Simulation summary

CsAu3O2 (space group P-3m1)
functional: MACE-MPA-0 (machine-learned potential)
remark: doubtful: it relaxed to a cell whose proportions differ from the given one's by over 8%
mean atomic volume: 29.1 Å3/atom

Sr2TaSnO6 (space group #225)
functional: MACE-MPA-0 (machine-learned potential)
mean atomic volume: 13.7 Å3/atom

W3MoS8 (space group #44), (010) in-plane biaxial strain of +2.25%
functional: PBE+D3(BJ)
maximum first-shell bond length around sulfur: 2.425 Å
strain component in the direction normal to (010): -0.722 %

CoAg3Cu2 (space group P4mm), at 4.5 GPa
functional: DFT-LDA
magnetic moment per atom: 0.25 μ_B/atom

Heusler AuCuZn2 (space group Fm-3m)
functional: PBE+SOC
density of states within about 0.2 eV of the Fermi energy: 0.235 states/eV per atom
average band velocity magnitude at EF: 13.45 10⁵ m/s

Fe (space group #225)
functional: GGA-PBE
remark: doubtful
elastic tensor component C44: 246.9 GPa
ν_VRH: 0.245
longitudinal sound velocity vl (polycrystalline): 7.591 km/s
vt (polycrystal): 4.414 km/s
Debye temperature ΘD from the average sound velocity: 669.9 K
experiment: Fe (Im-3m): longitudinal speed of sound 5.85 km/s (polycrystal, 293 K), transverse speed of sound 3.23 km/s (293 K, isotropic solid); Fe (phase not stated): Debye temperature 453 K (calorimetric, average over temperature range); Fe (α, Im-3m): Poisson's ratio 0.28 (293 K)

SnS, 2D sheet, +1.5% in-plane biaxial strain
functional: DFT-LDA
remark: without LO-TO splitting
maximum zone-center phonon frequency (no LO-TO splitting): 303 cm-1

Pb2ZrSnO6 (space group #99)
functional: r²SCAN
calculated energy band gap: 2.79 eV

ErNi4Ag (space group #216), (001) in-plane biaxial strain of -1.5%
functional: GGA-PBEsol
remark: doubtful
density of states within about 0.2 eV of the Fermi energy: 2.005 states/eV per atom
spin polarization near the Fermi level: -54.55 %
strain energy: -37.22 meV per atom

orthorhombic Ba2SmCu3O7, (001) in-plane biaxial strain of -2%
functional: GGA-PBEsol
density of states within about 0.4 eV of the Fermi energy: 0.615 states/eV per atom
spin polarization near the Fermi level: 56.69 %
largest local magnetic moment (spin contribution): 4.879 μB
strain energy: 10.48 meV per atom
mean biaxial stress (tension positive): -6.698 GPa

Ga7AlP8 (space group #115), (001) in-plane biaxial strain of -1.2%
functional: GFN1-xTB (tight binding)
strain energy: 2.163 meV per atom
mean biaxial stress (tension positive): -1.312 GPa

CuC5N3H4S (space group #4)
functional: r2SCAN+D3(BJ)
conduction-band effective mass: 5.69 m₀

KMo2Mn2O10 (space group #12)
functional: PBE+U
E_f: -1.98 eV atom⁻¹

Ti2Zr2MoC5 (space group #160)
functional: RPBE
remark: doubtful: it includes the strain energy of another functional's geometry
E_f: -0.67 eV atom⁻¹

InAuPdSn (space group #156), constrained to the InAuNiSn lattice
functional: GGA-PBEsol
density of states within about 0.2 eV of the Fermi energy: 0.409 states/eV per atom
average band velocity magnitude at EF: 9.454 10⁵ m/s
direction-averaged Drude plasma frequency: 7.684 eV
free-carrier plasma energy in the ab plane: 8.533 eV
intraband plasma energy for polarisation parallel to the c axis: 5.613 eV
direction-averaged ρλ: 9.241 10⁻¹⁶ Ω m²

GeP, 2D sheet, +1.2% in-plane biaxial strain
functional: PW91
remark: doubtful
harmonic mean of the directional hole effective masses: 1.421 m₀

Hf2ZrCN2 (space group #156)
functional: GGA-PBE
ρλ figure of merit for c-axis transport: 11.22 10⁻¹⁶ Ω m²

hcp Ru, pressure: 2 GPa
functional: GFN1-xTB (tight binding)
remark: without LO-TO splitting
maximum zone-center phonon frequency (no LO-TO splitting): 209 cm-1

MnFe3 (space group #25), (010) in-plane biaxial strain of +0.8%
functional: PET-OMat-S (machine-learned potential)
mean atomic volume: 10.3 Å3/atom

Ga3Al2As2Sb3 (space group #44)
functional: GGA-PBEsol
remark: doubtful: the gap is so narrow that the bands may be inverted
conduction-band effective mass: 0.03 m₀

GaB3N2As2 (space group P3m1)
functional: SevenNet-0 (machine-learned potential)
remark: doubtful: it includes the strain energy of another functional's geometry
E_f: 0.36 eV atom⁻¹

Ga3Al3P5As (space group Pmm2), +0.5% uniaxial strain along [100]
functional: GFN1-xTB (tight binding)
mean atomic volume: 22.1 Å3/atom

TiGeO4 (space group #216), constrained to the SiGeO4 lattice
functional: MS2
conduction-band effective mass: 0.76 m₀

PtNiSi (space group #216), pressure: 10 GPa
functional: DFT-LDA
density of states within about 0.2 eV of the Fermi energy: 0.588 states/eV per atom
average band velocity magnitude at EF: 6.827 10⁵ m/s

Sn3Ge4Se7 (space group C2/m)
functional: HSEsol
remark: doubtful: the step to a band edge, which was taken from another method's bands, may not hold here
calculated energy band gap: 0.00 eV

Mo2As2O (space group #166), uniaxially strained by -1.5% along [0001]
functional: GGA-PBE
density of states within about 0.2 eV of the Fermi energy: 0.719 states/eV per atom

CdZnGeO4 (space group #51)
functional: HSEsol
calculated energy band gap: 2.12 eV

PtPd2Cd (space group #12), (100) in-plane biaxial strain of +1.5%
functional: GGA-PBEsol
maximum first-shell bond length around platinum: 2.876 Å
strain component in the direction normal to (100): -1.264 %

SnGeO2 (space group #129)
functional: rev-vdW-DF2
mean atomic volume: 16.1 Å3/atom

W2Mo2S7Se (space group #6)
functional: DFT-LDA
harmonic mean of the directional hole effective masses: 0.713 m₀

TaMoTe4 (space group #187)
functional: rev-vdW-DF2
ρ: 8.351 g/cm3
average nearest-neighbor distance ⟨dNN⟩: 2.768 Å
cell parameter a: 3.606 Å
lattice parameter c: 13.90 Å
mean distance d_avg of the 3 nearest atoms from the Te site: 2.768 Å

PbGa2O4 (space group Cc)
functional: mBJ
calculated energy band gap: 4.78 eV